DFT results

At the HSE level, arsenic vacancy (V_As) in the vicinity of the Al2O3/In0.5Ga0.5As(110) interface (0.6 Å into the In0.5Ga0.5As from interface 1, the upper (110) face of In0.5Ga0.5As against Al2O3, at a site bonded to 1 Al + 2 Ga + 1 In) (remark: one site in one model; one charge is only metastable; this method missed its lab check) shows a trap energy ET − Ev in In0.5Ga0.5As band-edge reference, vertical transition +3 → +2 of 0.61 eV, an energy gained by relaxing the defect in charge state +2 from the geometry of charge state +3 of 0.67 eV and a total mass-weighted displacement, +3/+2 of 9.5 amu^½ Å.

According to HSE, Ga-vacancy defect near the interface of a pseudomorphically strained In0.5Ga0.5As epilayer on InP(001) (d = 2.3 Å from interface 1 into In0.5Ga0.5As, NN: 4 As) (remark: one site in one model; one charge is only metastable; the defect moves or rebonds away from this site; not converged with the cell's size; this method missed its lab check; includes rebonding) has a trap energy ET − Ev in In0.5Ga0.5As band-edge reference, vertical transition +2 → +1 of 0.10 eV, an energy gained by relaxing the defect in charge state +1 from the geometry of charge state +2 of 0.64 eV and a total mass-weighted displacement, +2/+1 of 33.4 amu^½ Å.